Calculations on Sr₂Hf₃S₈ (strontium hafnium sulfide) (space group C2/m) with r2SCAN+rVV10 yield an elastic constant (C44) of 29.7 GPa, an elastic constant (C55) of 29.1 GPa, an elastic constant (C66) of 7.8 GPa, an elastic constant (C15) of -0.1 GPa, an elastic constant (C25) of 4.1 GPa and an elastic constant (C35) of -2.2 GPa.

With DFT-r2SCAN, we obtain for TaO(PO4) (space group Cc) an elastic constant (C11) of 318 GPa, an elastic constant (C12) of 68.3 GPa, an elastic constant (C13) of 124 GPa, an elastic constant (C22) of 61.0 GPa, an elastic constant (C23) of 17.8 GPa and an elastic constant (C33) of 220 GPa.